{"compound": "HfSnSi2O8", "space_group": "I-4m2", "system": "+2% biaxial strain in the (110) plane", "method": "PBE", "E_strained − E_unstrained [meV/atom]": 8.040, "mean in-plane normal stress in the tension-positive convention [GPa]": 5.845}
{"compound": "indium aluminum arsenide In7AlAs8", "space_group": "Pmm2", "system": "+1.5% (001) biaxial strain", "method": "PET-OMAD-S (machine-learned potential)", "atomic volume [Å3/atom]": 28}
{"compound": "Mo2Co", "space_group": "Fm-3m", "system": "at 4 GPa", "method": "AM05", "density of electronic states g(E) within roughly 0.2 eV on either side of the Fermi level [states/eV per atom]": 1.254}
{"compound": "Pd-Pt-Ni compound PdPtNi2", "space_group": "Cmmm", "method": "LDA", "density of electronic states g(E) within roughly 0.2 eV on either side of the Fermi level [states/eV per atom]": 1.661, "mean Fermi speed [10⁵ m/s]": 2.525, "spin polarization ratio near the Fermi energy [%]": -58.97, "largest atomic spin magnetic moment [Bohr magnetons]": 0.703}